With r²SCAN, we obtain for the Si_Sb defect in Ca₃SbBr₃ [Pm3̄m, #221] (1 in every 4 substituted) (remark: doubtful: the moment doesn't fit the electron count, so bands are partly filled on this k-mesh) a computed widest band gap in the vicinity of the Fermi level of 1.571 eV and a computed energy separation between the highest filled and lowest empty states of 0.000 eV.
With r²SCAN, we obtain for the Al_Ni defect (next to 4 Ir and 8 Ni) in IrRhNi₂ [P4mm, #99] (1 in every 16 substituted) an electronic DOS in a window of about ±0.4 eV centered on the Fermi energy of 1.243 states/eV per atom, a spin polarization P close to the Fermi level of -21.54 % and a highest spin moment of any atom of 0.808 Bohr magnetons.
With r²SCAN, we obtain for the Lu_Ba defect in Ba₃NiO₄ [R3̄c, #167] (1 in every 12 substituted) an a of 7.749 Å, a c-axis lattice parameter of 16.55 Å, a mean distance between the dopant and its 7 nearest neighbours of 2.415 Å and a ΔV/V (per-atom volumes) of -2.880 %.
Calculations on Al substituting for Ga (site 2 of 2) in La3Ga5SnO14 [P321] (1 in 10) with r2SCAN+rVV10 yield a computed widest band gap in the vicinity of the Fermi level of 4.155 eV and a computed energy separation between the highest filled and lowest empty states of 4.155 eV. As measured, undoped La3Ga5SnO14 (langasite family, P321) has a band gap of 4.6 eV.
With N12, we obtain for gold(III) phosphate (AuPO₄) [C2/c, #15] (remark: doubtful: it relaxed to a cell whose proportions differ from the given one's by over 8%) an E_f of -1.34 eV per atom.
With r²SCAN, we obtain for V2MnSi6 [C222] (remark: doubtful: it includes the strain energy of another functional's geometry) an E_f of -0.36 eV per atom.
With r2SCAN-L, we obtain for the neutral V_F defect (next to 1 Ag) in SrAg₂BiF₈ [P1̄, #2] (36-atom simulation cell) an electronic DOS in a window of about ±0.4 eV centered on the Fermi energy of 0.529 states/eV per atom.
Calculations on the In_Ge defect in Ag₂GeSSe₂ [Cmc2₁, #36] (1 in every 6 substituted) with r²SCAN yield an a of 12.25 Å, a b-axis length of 7.251 Å, a c-axis lattice parameter of 6.663 Å, a mean distance between the dopant and its 4 nearest neighbours of 2.543 Å and a ΔV/V (per-atom volumes) of 0.972 %.
With HSE, we obtain for In₂Ga₃P₅ [Imm2, #44] a computed band gap of 1.92 eV. In experiments on Ga0.6In0.4P (alloy, F-43m), the band gap is 1.85 eV (approximate, 30-35 nm film made by In ion implantation into GaP(111) and annealing).
Calculations on Rb2Te5 [C2/m] with GW (G0W0 from r2SCAN) yield a computed band gap of 1.22 eV.
Calculations on Mo₄ReS₉Te [Cm, #8] with MACE-MPA-0 (machine-learned potential) (remark: doubtful: it includes the strain energy of another functional's geometry) yield an E_f of -0.70 eV per atom.
With HSE, we obtain for the neutral V_Sb defect (next to 4 Ga) in Ga₄AlSb₅ [I4̄, #82] (relative to the pure elements, supercell of 30 atoms) (remark: doubtful: it includes the strain energy of another functional's geometry) a ΔEf of 3.77 eV.
Calculations on the (110) surface of TiRhCu [I4mm] (8.9 Å film) with r2SCAN+SOC yield an E_vac − EF of 4.50 eV.
Calculations on Cs2Au2I5Br [Fmm2] with GGA-PBEsol yield a mean atomic volume of 38.8 Å3/atom.
Calculations on KLiSe [P4/nmm, #129] with r²SCAN yield a computed band gap of 3.23 eV.
Calculations on BaCu₂In [R3̄m, #166] with GGA-PBEsol yield an E_f of -0.15 eV per atom.
Calculations on MnFe [P3̄m1, #164] with PET-OMat-S (machine-learned potential) yield an E_f of 0.08 eV per atom.
Calculations on a neutral Yb vacancy in YbPt2B [P6222] (36-atom cell) with r²SCAN yield an average outward breathing displacement of the defect's nearest neighbours of -0.026 Å and a greatest distance moved by any host atom of 0.128 Å.
Calculations on the Y_Sr defect in strontium peroxide (SrO₂) [Cmcm, #63] (1 in every 12 substituted) with r²SCAN yield a net spin magnetisation per cell of 1 Bohr magnetons and a highest spin moment of any atom of 0.492 Bohr magnetons.
With r²SCAN, we obtain for the (101) surface plane of CsAlTe₂ [I4/mcm, #140] (13.9 Å thin film) an ionization energy of 4.76 eV.
With evGW0@r2SCAN, we obtain for the neutral Oᵢ defect in Sc₃In₃Al₂N₈ [P3m1, #156] (32-atom simulation cell) a computed widest band gap in the vicinity of the Fermi level of 2.503 eV and a computed energy separation between the highest filled and lowest empty states of 2.503 eV.
With r2SCAN+SOC, we obtain for a neutral W-on-Mo antisite in TaW5Mo2 [Pbam] (32-atom cell) an electronic DOS in a window of about ±0.4 eV centered on the Fermi energy of 0.393 states/eV per atom.
With GGA-PBEsol, we obtain for Te substituting for Cl in Rb2NbCl6 [Fm-3m] (1 in 24) a substitutional energy of 1.99 eV.
With r2SCAN+rVV10, we obtain for Pb substituting for K in KLaSiS4 [P21] (1 in 4) a computed widest band gap in the vicinity of the Fermi level of 2.021 eV and a computed energy separation between the highest filled and lowest empty states of 0.659 eV.
With r²SCAN, we obtain for the (110) surface plane of Sc₂RhZn [Fm3̄m, #225] (6.9 Å thin film) an electronic DOS in a window of about ±0.2 eV centered on the Fermi energy of 0.740 states/eV per atom.
Calculations on the neutral V_Pd defect in Pt₄Pd₄Bi [I4/mmm, #139] (27-atom simulation cell) with GGA-PBEsol yield an electronic DOS in a window of about ±0.4 eV centered on the Fermi energy of 0.995 states/eV per atom.
With r²SCAN, we obtain for the Cl_Br defect (4-fold site) in CsAg₂Br₃ [Cmcm, #63] (1 in every 12 substituted) a substitutional energy of -0.12 eV.
With r²SCAN, we obtain for the Cr_Cu defect (site 1 of 2) in CuPtF₆ [P1̄, #2] (1 in every 6 substituted) an a of 4.979 Å, a b-axis length of 4.944 Å, a c-axis lattice parameter of 9.629 Å, a mean distance between the dopant and its 6 nearest neighbours of 1.916 Å and a ΔV/V (per-atom volumes) of 1.173 %.
With HLE17, we obtain for Rb₄AuBr₂Cl [P2/m, #10] (remark: doubtful) an electron band mass of 1.13 mₑ.
With HSE, we obtain for a neutral N vacancy (next to 1 Ga and 3 In) in ScIn3GaN5 [R3m] (30-atom cell, from the pure elements) (remark: doubtful: it includes the strain energy of another functional's geometry) a ΔEf of 2.00 eV.
With HSE, we obtain for the (100) surface plane of LaPtInGa₂ [P4/nmm, #129] (8.8 Å thin film) a computed band gap of 0.00 eV.
With GGA-PBEsol, we obtain for the neutral V_Sc defect in Sc₂Ir₅B₂Si [P4/mbm, #127] (relative to the pure elements, supercell of 40 atoms) a ΔEf of 4.21 eV.